Simulation summary

formula; symmetry; theory; result
Fe4Pd15Zn; P4/mmm; r²SCAN; "bulk resistivity times mean free path along the axis where the product is largest 14.6 ×10⁻¹⁶ Ω m²; spin polarization P of the electric current 62 %"
Ba2Au4In3Ga; P-4m2; r²SCAN; formation energy from the elements -0.62 eV/atom
KGaZrBr6; P-31c, trigonal; r2SCAN+rVV10; "3p-projected electron count per K site in the occupied bands 6.0; occupied K 3p band center relative to the valence band maximum -12.84 eV; 4s-projected electron count per Ga site in the occupied bands 1.9; occupied Ga 4s band center relative to the valence band maximum -2.72 eV; 4p-projected electron count per Ga site in the occupied bands 1.0; 4d-projected electron count per Zr site in the occupied bands 2.5"
NiPdPtSn; P4/nmm, tetragonal; r²SCAN; "width of the energy range where the principal components of Re ε differ in sign 0.00 eV; mean imaginary dielectric constant ε₂ due to interband transitions at wavelengths of 800 to 2500 nm 33"
LiCe2CuO2Te2; P-4m2, tetragonal; HSE06; theoretical smallest direct gap 2.62 eV
Na3Sc3MoO8; C2/m, monoclinic; r2SCAN+U; formation energy from the elements -2.94 eV/atom
SrLa5As6; C2/m; r2SCAN+rVV10; formation energy from the elements -1.70 eV/atom
Sr(O2)Br2; C2/m, monoclinic; r2SCAN+rVV10; "convex hull distance ΔE_hull 49 meV atom⁻¹; cohesive energy Ec 3.55 eV/atom; crystal density 3.10 g/cm^3"
FeCoIr3; R3m, rhombohedral; r²SCAN; formation energy from the elements -0.02 eV/atom
Cs3InCl4; Cmcm; r2SCAN+rVV10; energy separation ΔE to the next valence band 0.00 eV
CsGeAsCl6; P312, trigonal; r2SCAN+rVV10 shifted to the HSE06 gap; "energy at which direct absorption first reaches 1 per micrometre 4.00 eV; theoretical offset of the absorption onset above the band gap 0.14 eV; energy at which direct absorption first reaches 10 per micrometre 4.07 eV; optical absorption coefficient for vertical transitions at a wavelength of 589 nm 0.00 per μm; ideal solar cell efficiency for a 0.5 μm thick absorber with direct absorption only 0.0 %"
K2Bi8Se13; C2/m, monoclinic; r2SCAN+rVV10; "electron mass parallel to the b-axis 0.11 m₀; electron eff. mass (2° off the (100) normal) 0.20 m₀; me* (2° from [001]) 1.4 m₀"
KBr2F11; I4/mcm, tetragonal; r²SCAN; formation energy from the elements -1.31 eV/atom
Sr2YPt4Ga3; P-4m2, tetragonal; r²SCAN; "real part ε1 of the complex permittivity for 633 nm light -5.9; imaginary dielectric function ε2(633 nm) 11"
YPdPt4Al2; I4/mmm; r²SCAN; "4d-projected electron count per Y site in the occupied bands 2.1; yttrium 4d band centre (filled states only, Fermi level at zero) -3.32 eV; 4d-projected electron count per Pd site in the occupied bands 9.3; palladium 4d band centre (filled states only, Fermi level at zero) -2.99 eV; 5d-projected electron count per Pt site in the occupied bands 9.0; platinum 5d band centre (filled states only, Fermi level at zero) -3.91 eV"
LaSc3Al4; Pmma, orthorhombic; r²SCAN; "ħω_p (intraband, unscreened) 2.65 eV; minimum unscreened ħω_p over polarizations 2.41 eV; energy of the lowest plasmon mode 13.68 eV; plasmonic FOM (−Re ε/Im ε) at 633 nm 0.02; solar-weighted absorptance of an optically thick sample 43 %; T_vis of a 10 nm film 21 %"